Computed values

a tetragonal PbZr0.5Ti0.5O3(001) thin film (space group P4mm) with platinum (001) top and bottom electrodes shorted together (16 cation planes thick, ending in (Zr,Ti)O2 below and PbO above, ordered alloy, fcc Pt strained to fit the film, abrupt single-domain model, polarized toward the top interface) was studied in r2SCAN+rVV10 (remark: the same calculation in HSE06 missed its lab check), where its electron barrier (interface that the polarization points away from) equals 1.47 eV, its electron barrier (interface that the polarization points toward) equals 1.23 eV, its hole barrier (interface that the polarization points away from) equals 1.34 eV and its hole barrier (interface that the polarization points toward) equals 1.57 eV.

Within r2SCAN ΔSCF on r2SCAN+rVV10 geometries, a C atom (bonded to H and 2 C; one of 9 alike) of intact adsorbed Mo(C6H6)2 on O-precovered Ru(0001) (0.25 ML, hcp sites, 2×2) (coverage 0.99 per nm²) (remark: its lab check passed, but had no case like this; partly dissociated, with a bond stretched by over 18%; at best metastable, as a reacted form is lower; a bond of the surface opens) is found to have a core-level C 1s binding energy (from the Fermi level, calibrated to one measured line) of 284.17 eV.